First-principles data

Crystal & Space group & Case & Functional & Lowest optical phonon at the zone centre (negative if imaginary) [cm⁻¹] \\
\hline
rhombohedral Zn$_2$RuGa$_3$ & #166 & - & PBEsol & -81.68 \\
tetragonal HgZn$_4$Te$_5$ & #119 & pressurized to 6 GPa & SevenNet-0 (machine-learned potential) & 18.06 \\